Q: What does r2SCAN give for a near-interface O vacancy in the nitrided SiO2/4H-SiC system on the polar (0001) and (000-1) faces (0.4 Å into the amorphous SiO2 from interface 1, the Si face, (0001), of 4H-SiC against nitrided SiO2, total charge 0, reaction: Si-Si + H2O → Si-OH + H-Si) (remark: one path at one site in one model; may include a change elsewhere in the stack; an end point may not be fully relaxed; not checked against measurements)?
A: The forward barrier is 0.97 eV, the reverse barrier is 1.94 eV and the reaction energy (final less initial state) is -0.96 eV.

Q: What does HISS give for regular O atom near the a-HfO2/a-InGa3Zn2O8 interface (6.3 Å into the amorphous InGa3Zn2O8 from interface 1, total charge +1, reaction: O-H → H on another O, sought towards the channel's middle) (remark: one path at one site in one model; not checked against measurements)?
A: The forward barrier is 0.10 eV, the reverse barrier is 0.08 eV and the reaction energy (final less initial state) is 0.02 eV.

Q: What does r2SCAN+rVV10 give for an O vacancy near the SiO2/Si0.75Ge0.25(001) interface, Si0.75Ge0.25 coherently strained to Si (2.0 Å into the amorphous SiO2 from interface 1, total charge 0, reaction: Si-Si + H2 → Si-H + H-Si) (remark: one path at one site in one model; may include a change elsewhere in the stack; the reactants have a lower arrangement; not checked against measurements)?
A: The forward barrier is 1.81 eV and the reaction energy (final less initial state) is -0.51 eV.

Task: estimate the LC-ωPBE result for a Si dangling bond backed by two O and one Si near the SiO2/Si(110) interface (1.4 Å into the amorphous SiO2 from interface 1, total charge 0, reaction: Si• + HF → Si-F + H) (remark: one path at one site in one model; the released atom ends up bonded, not free; more than one step, with one saddle converged; not checked against measurements).
Answer: forward barrier 0.47 eV and reverse barrier 1.48 eV

Task: estimate the HISS result for an N vacancy near the interface of a Si3N4 layer on the polar faces of GaN (3.3 Å into the GaN from interface 2, the N face, (000-1), of GaN against Si3N4, total charge +2, reaction: H in the N vacancy → the vacancy + H on a nearby anion) (remark: one path at one site in one model; a higher saddle may be missing; not checked against measurements).
Answer: forward barrier 1.81 eV and reverse barrier 2.31 eV

Q: What does RPBE give for intact In–O bond near the amorphous HfO2/amorphous InGaZn4O7 interface (0.7 Å into the amorphous InGaZn4O7 from interface 2, total charge 0, reaction: among the atoms of In-O + H2O, a step that breaks Zn-O, O-Hf, Hf-O, Hf-O and O-H and forms In-O, Zn-O, Hf-O and O-H) (remark: one path at one site in one model; a more direct path may be much lower; not checked against measurements)?
A: The forward barrier is 0.38 eV and the reverse barrier is 0.49 eV.

Task: estimate the HSE06 result for O vacancy near the amorphous HfO2/amorphous InGaZnO4 interface (5.6 Å into the amorphous HfO2 from interface 2, total charge +2, reaction: H in the O vacancy + H on a nearby anion → the vacancy + H2) (remark: one path at one site in one model; the H2 is bound to the site; an end point may not be fully relaxed; may include a change elsewhere in the stack; more than one step, with one saddle converged; the reactants have a lower arrangement; not checked against measurements).
Answer: forward barrier 0.15 eV

Q: What does HISS give for O-vacancy defect near the interface of an amorphous SiO2 film on amorphous InGaZnO4 (model #2) (1.8 Å into the amorphous SiO2 from interface 2, total charge 0, reaction: the O vacancy + H2 → 2 H on its cations) (remark: one path at one site in one model; may include a change elsewhere in the stack; not checked against measurements)?
A: The forward barrier is 1.85 eV, the reverse barrier is 2.28 eV and the reaction energy (final less initial state) is -0.44 eV.

Task: estimate the r2SCAN result for an As dangling bond (backed by one As, one Ga and one In) near the interface of Al2O3 on As-terminated In0.5Ga0.5As(001) (1.4 Å into the In0.5Ga0.5As from interface 2, the lower As-terminated (001) face of In0.5Ga0.5As against Al2O3, total charge 0, reaction: As-H → bare As + H on a nearby anion) (remark: one path at one site in one model; not checked against measurements).
Answer: forward barrier 0.63 eV, reverse barrier 0.10 eV and reaction energy (final less initial state) 0.53 eV

Task: estimate the HSE06 result for a N3≡Ga• dangling bond near the Si3N4/Al0.25Ga0.75N polar-face interfaces (0.6 Å into the Al0.25Ga0.75N from interface 1, the metal face, (0001), of Al0.25Ga0.75N against Si3N4, total charge 0, reaction: Ga-H + HF → Ga-F + H2) (remark: one path at one site in one model; the bonds that change differ from those named; the start was held apart, and is no minimum; a doubtful saddle; no saddle lies above both ends; not checked against measurements).
Answer: forward barrier 0.00 eV

Task: estimate the r2SCAN+rVV10 result for threefold-coordinated Si atom bonded to two Si and one O, close to the interface of HfO2/SiO2 on Si(001) (0.6 Å into the Si from interface 1, the upper (001) face of Si against SiO2, total charge 0, reaction: Si• + H2 → Si-H + H) (remark: one path at one site in one model; the released atom ends up bonded, not free; the same calculation in HSE06 missed its lab check).
Answer: forward barrier 1.17 eV, reverse barrier 0.69 eV and reaction energy (final less initial state) 0.49 eV